First-principles data

| crystal | symmetry | system | functional | remark | result |
|---|---|---|---|---|---|
| MoNi3 | #59 | (010) in-plane biaxial strain of +2.4% | DFT-LDA | - | electronic density of states near the Fermi level (within about 0.2 eV) 0.682 states/eV per atom; strain energy per atom 19.49 meV atom⁻¹; average in-plane normal stress (+ tensile, − compressive) 11.45 GPa |
| CoNi5Si3 | #38 | - | r2SCAN+rVV10 | - | electronic density of states near the Fermi level (within about 0.2 eV) 0.420 states/eV per atom |
| Ba2Zr2S5 | #123 | - | r2SCAN meta-GGA | - | electronic density of states near the Fermi level (within about 0.2 eV) 0.417 states/eV per atom; polycrystalline shear modulus in the Voigt-Reuss-Hill approximation 32.06 GPa; isotropic Young's modulus in the Voigt–Reuss–Hill (VRH) scheme 82.20 GPa; elastic constant C11 157.1 GPa; elastic constant C12 61.48 GPa; elastic constant C13 29.02 GPa |
| Ca2WInO6 | #225 | 2 GPa | GGA-PBEsol | doubtful: the average over energy may be far from the value at the Fermi level itself, and can even change the other way | electronic density of states near the Fermi level (within about 0.2 eV) 0.700 states/eV per atom |